Simulation summary

gas-phase dissociative ionization e⁻ + Te(OH)(OEt) → Te(OEt) + OH⁺ + 2 e⁻ | PBE0-D3(BJ)//ωB97X-D3(BJ) (remark: not checked against measurements) | thermochemical reaction threshold ΔE(0 K): 15.72 eV
anatase TiO2 with 1 Sn for Ti in 8 formula units, stress-free, space group P-42m, the ideal anatase cell's axes a ≤ b | r2SCAN+rVV10 (remark: this method missed its lab check) | soft-mode frequency ωs in the a direction: 127 cm^-1 | soft-mode frequency (E ∥ b): 127 cm^-1 | polar soft-mode frequency ωSM along c: 309 cm^-1 | relative weight of the soft mode in the phonon part of the permittivity (E ∥ a): 0.15 | fractional soft-mode contribution to ε_ion along b: 0.15 | fraction of the c-axis ionic permittivity due to the soft mode: 0.37
gas-phase ion-pair formation e⁻ + Ta(NtBu)F3 → TaF3⁻ + NtBu⁺ (rearranged) + e⁻ | ωB97M-V//ωB97X-D3(BJ) (remark: not checked against measurements) | thermochemical reaction threshold ΔE(0 K): 11.02 eV
monoclinic HfO2 (P21/c), Os on Hf's site, net spin 1 μB at charge -1 and 0 μB at charge -2 | DD-r2SCAN (remark: such values missed their lab check) | structural relaxation energy of the q = -1 state from the atomic positions of the q = -2 state: 1.20 eV | Huang–Rhys factor for lattice relaxation after the charge-state change -2 → -1, evaluated in charge state -1: 39 | effective mode energy in charge state -1, one-dimensional -1/-2 configuration coordinate: 26 meV | structural relaxation energy of the q = -2 state from the atomic positions of the q = -1 state: 1.00 eV | Huang–Rhys factor for lattice relaxation after the charge-state change -1 → -2, evaluated in charge state -2: 36 | effective mode energy in charge state -2, one-dimensional -1/-2 configuration coordinate: 22 meV
amorphous SiOC (9 at.% C, no H, modeled as Si42C10O64), one HF molecule, at one cell's bottleneck, in a ring of 10 Si, 1 C and 9 O atoms, centred 2.41 Å from the nearest atom of the undisturbed glass, closest contact H to O 1.63 Å | rev-vdW-DF2 on r2SCAN+rVV10 geometries (remark: not checked against measurements; the glass is a bond-switching model; for the intact gas, which may also react with the glass; one of the path's saddles is unconfirmed, so the barrier may be too low) | permeation barrier (highest point on the lowest-barrier path through the glass, relative to the free gas): -0.10 eV | ETS − E_min for diffusion (TS: highest point of the easiest path through the glass, min: lowest-energy site): 0.42 eV
amorphous Si36N22C28H54 (SiCN:H, [H] = 39 at.%), reaction Si-CH3 + HCl → Si-Cl + CH4 of one molecule with one Si-CH3 bond, at one 1.86 Å bond picked as typical, with the attacked Si bonded to 2 N and 2 C, and the leaving C to 3 H and 1 Si at angles of 110°, 110° and 113° to the bond, at the transition state | r2SCAN+rVV10 (remark: the glass is a bond-switching model; the highest of 2 saddles; a higher saddle may lie on the way) | imaginary-mode wavenumber with the rest of the host held rigid: 183 cm^-1 | d(Si–C) between the attacked and leaving atoms: 2.20 angstrom | internuclear distance r between the attacked silicon and the chlorine of the attacking molecule: 3.86 angstrom | internuclear distance r from the transferred H to the Cl of the attacking molecule: 1.97 angstrom | r(leaving C···transferred H): 1.19 angstrom
gas-phase dissociative ionization e⁻ + B(allyl)Cl2 → B(allyl)Cl + Cl⁺ + 2 e⁻ | ωB97M-V//ωB97X-D3(BJ) (remark: not checked against measurements) | thermochemical reaction threshold ΔE(0 K): 17.53 eV
gaseous RuF6, name: ruthenium hexafluoride | ωB97M-V without VV10//ωB97X-D3(BJ) (remark: not checked against measurements) | electronic contribution to the mean static polarizability: 8.02 Å^3
an adlayer of CH3C on Si-terminated Mo5Si3(110), 1.01 nm² cell | r2SCAN+rVV10//rev-vdW-DF2 (remark: not checked against measurements) | adlayer formation energy per adsorbate at 9.9/nm², with gaseous CH4 and H2 as reference states: 2.35 eV
4H-silicon carbide (P6_3mc, hexagonal), phosphorus on the carbon site, 4H polytype, quasi-cubic (k) C site, charge +1, no free-carrier scattering, 1e20 defects/cm³, averaged over directions | PBEsol (partly with r2SCAN force constants) + T-matrix and Boltzmann transport (remark: the same calculation in r2SCAN missed its lab check on dopants that give free carriers; the defect's scattering is probably a little low) | κ_lat at 300 K with the defect modeled as a pure force-constant perturbation: 331 W m-1 K-1
hydroxyl-covered (0001) face of alpha-Al2O3 with 15.3 bridged OH groups/nm², band of the antisymmetric Hf-O stretch of O bonded to two Al and Hf (mixed with the skeletal bend at Al bonded to six O; one mode per cell) at the reacting site after the step O-H* + O-HfCl3* → (O)2HfCl2* + HCl (earlier: HfCl4 binds at O-H and loses Cl as HCl), 1.4 nm² cell | GGA-PBEsol (remark: not checked against measurements; the product may have lower forms; less sure, as it couples to atoms that were held) | IR intensity per cell from the dynamic dipole normal to the surface: 15 km/mol
B2Ir3La (P6/mmm, hexagonal), r2SCAN structure | HSE | areal ballistic conductance for transport normal to the (0001) plane: 0.400 ×10¹⁵ S/m² | areal ballistic conductance for transport normal to the (10-10) plane: 0.297 ×10¹⁵ S/m² | areal ballistic conductance for transport normal to the (11-20) plane: 0.293 ×10¹⁵ S/m² | areal ballistic conductance for transport normal to the (10-11) plane: 0.377 ×10¹⁵ S/m²